First-principles data

When gaseous VO2(OH)⁻ (doublet, anion of: hydroxodioxovanadium) is calculated with ωB97X-D3(BJ), the Hirshfeld charge of the vanadium atom is 0.35 e, the Hirshfeld charge on each terminal O atom bonded to the central V is -0.53 e, the Hirshfeld (stockholder) charge of coordinated OH is -0.30 e, the Hirshfeld atomic spin population of vanadium is 1.03, the spin population (Hirshfeld) of each terminal oxygen attached to the central vanadium is -0.02 and the spin population (Hirshfeld) of the hydroxido ligand is 0.01.
We ran ωB97X-D3(BJ) on gaseous V(OH)2⁺ (triplet, cation of: dihydroxovanadium) and found that its Hirshfeld charge of the vanadium atom is 1.05 e, its sum of the O and H Hirshfeld charges in each hydroxo ligand is -0.02 e, its Hirshfeld atomic spin population of vanadium is 2.09 and its net Hirshfeld spin on each coordinated OH group is -0.04.
We ran ωB97X-D3(BJ) on gaseous V(NEtMe)2⁺ (triplet, cation of: bis(ethylmethylamido)vanadium) and found that its Hirshfeld charge of the vanadium atom is 0.53 e, its Hirshfeld charge on each ethylmethylamido ligand is 0.24 e, its Hirshfeld atomic spin population of vanadium is 2.00 and its Hirshfeld spin population on each ethylmethylamido ligand is 0.
When gaseous VO(NH2)2⁺ (singlet, cation of: diamidooxovanadium) is calculated with ωB97X-D3(BJ), the Hirshfeld charge of the vanadium atom is 0.90 e, the Hirshfeld charge of the oxygen atom is -0.18 e and the Hirshfeld q(NH2) per ligand is 0.14 e.
When gaseous VI2⁺ (triplet, cation of: vanadium diiodide) is calculated with ωB97X-D3(BJ), the Hirshfeld charge of the vanadium atom is 0.61 e, the Hirshfeld (stockholder) charge of each I atom is 0.19 e, the Hirshfeld atomic spin population of vanadium is 2.32 and the per-atom I Hirshfeld spin population is -0.16.
When gaseous V(NEtMe)3 (name: tris(ethylmethylamido)vanadium) is calculated with ωB97X-D3(BJ), the Hirshfeld charge of the vanadium atom is 0.38 e, the least positive Hirshfeld charge on one ethylmethylamido ligand is -0.14 e, the most positive Hirshfeld charge on one ethylmethylamido ligand is -0.11 e, the Hirshfeld atomic spin population of vanadium is 1.94, the lowest Hirshfeld spin population on one ethylmethylamido ligand is -0.01 and the highest Hirshfeld spin population on one ethylmethylamido ligand is 0.04.
When gaseous VBr3⁻ (quartet, anion of: vanadium tribromide) is calculated with ωB97X-D3(BJ), the Hirshfeld charge of the vanadium atom is 0.14 e, the Hirshfeld (stockholder) charge of each Br atom is -0.38 e, the Hirshfeld atomic spin population of vanadium is 2.82 and the per-atom Br Hirshfeld spin population is 0.06.
We ran ωB97X-D3(BJ) on gaseous VBr⁻ (quartet, anion of: vanadium monobromide) (remark: a ground state's spin is unsure) and found that its Hirshfeld charge of the vanadium atom is -0.53 e, its Hirshfeld charge of the bromine atom is -0.47 e, its Hirshfeld atomic spin population of vanadium is 2.95 and its Hirshfeld atomic spin population of bromine is 0.05.
When gaseous VF⁻ (quartet, anion of: vanadium monofluoride) is calculated with ωB97X-D3(BJ), the Hirshfeld charge of the vanadium atom is -0.62 e, the Hirshfeld charge of the fluorine atom is -0.38 e, the Hirshfeld atomic spin population of vanadium is 2.97 and the Hirshfeld atomic spin population of fluorine is 0.03.
We ran ωB97X-D3(BJ) on gaseous V(NH2)4⁺ (singlet, cation of: tetraamidovanadium) and found that its Hirshfeld charge of the vanadium atom is 0.64 e and its Hirshfeld q(NH2) per ligand is 0.09 e.
When gaseous V(CF3)Cl3⁻ (triplet, anion of: trichloro(trifluoromethyl)vanadium) is calculated with ωB97X-D3(BJ), the Hirshfeld charge of the vanadium atom is 0.23 e, the CF3 Hirshfeld charge is -0.35 e, the Hirshfeld (stockholder) charge of each Cl atom is -0.29 e, the Hirshfeld atomic spin population of vanadium is 1.84, the Hirshfeld ρ_spin(CF3) is 0.01 and the per-atom Cl Hirshfeld spin population is 0.05.
We ran ωB97X-D3(BJ) on gaseous V(OH) (name: hydroxovanadium) and found that its Hirshfeld charge of the vanadium atom is 0.25 e, its Hirshfeld (stockholder) charge of coordinated OH is -0.25 e, its Hirshfeld atomic spin population of vanadium is 3.96 and its spin population (Hirshfeld) of the hydroxido ligand is 0.04.